* diamond cubic Si (Fd-3m), B on Si's site next to interstitial Fe, charge +1, spin 2, about Cs symmetry, nucleus: Si with 4 Si at 2.36 to 2.40 Å and 1 Fe at 2.87 Å, 2.87 Å from the atom with the most spin, mean of 2 alike: r2SCAN on HSE06 geometries (remark: the isotropic part lacks core polarization) ²⁹Si isotropic hf coupling (Axx + Ayy + Azz)/3 -5.83 MHz, anisotropic part b of the silicon-29 hyperfine interaction (where A∥ = a + 2b) -0.55 MHz